According to PBEsol, BaHfNi4Al6 [P6/mmm, hexagonal] has a DOS within ~0.4 eV of EF of 0.586 states/eV per atom.
According to PBEsol, ordered AlAs0.25P0.75 [P-43m, cubic] (remark: doubtful) has a static dielectric constant κ of 10.8.